{"formula": "LaNi2Sb2", "sg": "I4/mmm", "case": "element: Ni", "xc": "r2SCAN, with a core hole", "mean Ni 2p3/2 core-level binding energy from core-hole calculations [eV]": 852.35, "ΔE_B of Ni 2p3/2 (max − min over sites) [eV]": 0.00}
{"formula": "TbNiSi3", "sg": "Cmmm", "case": "element: Ni", "xc": "r2SCAN, with a core hole", "mean Ni 2p3/2 core-level binding energy from core-hole calculations [eV]": 853.41, "ΔE_B of Ni 2p3/2 (max − min over sites) [eV]": 0.00}
{"formula": "LaNiPbH2", "sg": "P6_3/mmc", "xc": "r2SCAN, with a core hole", "mean Ni 2p3/2 core-level binding energy from core-hole calculations [eV]": 852.57, "ΔE_B of Ni 2p3/2 (max − min over sites) [eV]": 0.00}
{"formula": "Ta2Co2NiGe", "sg": "Cmcm", "case": "element: Ni", "xc": "r2SCAN, with a core hole", "mean Ni 2p3/2 core-level binding energy from core-hole calculations [eV]": 852.98, "ΔE_B of Ni 2p3/2 (max − min over sites) [eV]": 0.00}
{"formula": "TbNi2CuSi6", "sg": "P4/nmm", "case": "element: Ni", "xc": "r2SCAN, with a core hole", "mean Ni 2p3/2 core-level binding energy from core-hole calculations [eV]": 854.36, "ΔE_B of Ni 2p3/2 (max − min over sites) [eV]": 0.27}
{"formula": "NdNi4B", "sg": "P6/mmm", "xc": "r2SCAN, with a core hole", "mean Ni 2p3/2 core-level binding energy from core-hole calculations [eV]": 852.56, "ΔE_B of Ni 2p3/2 (max − min over sites) [eV]": 0.92}